Crystal  Method  Reactant Sb-I distance to the leaving group [Å]  Total Wiberg-Mayer bond order to the leaving ligand  Relaxed force constant of the cleaved bond, before cleavage [N/m]  net Bader charge on the leaving group in the reactant [e]  Vertical bond dissociation energy, electronic energy only [kJ/mol]
the gas-phase reaction SbI3 → SbI2 + I  PBE0-D3(BJ)  2.716  0.96  142  -0.33  235